Computed values

When a C atom (in C5MoO5; bonded to O and Mo, and to N of the surface; C-O 1.27 Å, C-Mo 2.06 Å, C-surface N 1.44 Å) of reacted Mo(CO)6 (split into C5MoO5 (on N and Si) and CO (on N and Si)) on clean β-Si3N4(0001) slab (θ = 0.67 nm⁻²) is calculated with r²SCAN+rVV10 (remark: the surface is metastable, as it has a lower form; other products may be lower), the perpendicular height above the outermost heavy atom of the adsorbate-free substrate is 0.9 Å.

When H_i defect in amorphous In-Mg oxide, cation ratio In:Mg = 5:1 (simulation cell of 145 atoms, sample ID 4) is calculated with r²SCAN + transition-state theory (remark: a learned potential made the glass; the activation energy is too high, to judge by measurements on In-Ga-Zn oxides), the base-10 logarithm of the defect diffusivity in cm²/s at 100 °C in the +1 charge state is -13.4, the base-10 logarithm of the defect diffusivity in cm²/s at 200 °C in the +1 charge state is -11.0, the base-10 logarithm of the defect diffusivity in cm²/s at 300 °C in the +1 charge state is -9.4 and the base-10 logarithm of the defect diffusivity in cm²/s at 400 °C in the +1 charge state is -8.3.

When the second intermediate (INT2) in Si-N bond cleavage by HF2⁻(aq) in silicon nitride represented by the cluster SiF3-NHSiH3 (1 further explicit water, etchant at 1 mol/L, associative path; at this point: adduct) is calculated with B3LYP-D4/C-PCM, the r(Si–N_leaving) is 2.000 Å, the silicon–oxygen distance in the new bond is 1.770 Å and the entering group–reaction centre–leaving group bond angle is 89 deg.

When an O atom (bonded to 3 In and 1 Zn at 2.02 to 2.30 Å) in amorphous indium gallium zinc oxide with an atomic ratio of In:Ga:Zn = 10:1:1 (pristine, quenched model 6) is calculated with r²SCAN with semicore states (remark: such values missed their lab check; a learned potential made the glass), the ¹⁷O quadrupolar coupling constant C_Q is 2.77 MHz.

We ran r²SCAN+rVV10 with HSE06 band edges on a substitutional Nb impurity at the Ge site in cristobalite-like germanium diselenide (I-42d, No. 122) (remark: this method missed its lab check on levels) and found that its 0–0 transition energy for electron capture starting from charge state +1 is 1.50 eV, its relaxation energy E_rel (electron capture, initial charge +1) is 0.15 eV, its ⟨ħω⟩ (e⁻ capture, initial q = +1) is 27 meV, its lower-bound Huang-Rhys factor for capture of an electron by the defect with charge +1 is 5.7, its classical activation energy for non-radiative electron capture by a centre of charge +1 is 2.96 eV and its emission bandwidth at 300 K for electron capture by a center of charge +1 is 0.22 eV.

We ran r²SCAN-D4/SMD//B3LYP-D4 on the aqueous cleavage of the Si-O bond of Si-OH at a corner of the cube Si8O12, whose other corners bear H (a cluster model of SiO2) by water (3 further explicit waters, in pure water, associative path) (remark: this method missed its lab check; in ωB97M-V/SMD it lies below a neighboring minimum, so is no barrier from that side) and found that its free energy of the second transition state (2 hydrogen transfers) with respect to the isolated reactants at 25 °C is 76.0 kJ mol⁻¹ and its free energy of the third transition state (2 hydrogen transfers) relative to the isolated reactants at 25 °C is 73.9 kJ mol⁻¹.

We ran ωB97M-V//ωB97X-D3(BJ) on the gas-phase dissociation La(OEt)3⁻ → La(OEt)2 + OEt⁻ (remark: not checked against measurements) and found that its 0 K dissociation energy is 3.44 eV.

When a Cl atom (bonded to Ti of the surface; one of 2 alike) of reacted MoCl5 (split into Cl3Mo (on Si and Ti) and 2 × Cl (on Ti)) on pristine C54 TiSi2(001) (θ = 0.64 nm⁻²) is calculated with RPBE ΔSCF on r²SCAN+rVV10 geometries (remark: its lab check passed, but had no case like this; the thin slab distorts; the surface is metastable, as it has a lower form; may be in another magnetic state; other products may be lower), the Cl 2p3/2 binding energy (referenced to the Fermi level, calibrated to one measured line) is 197.82 eV.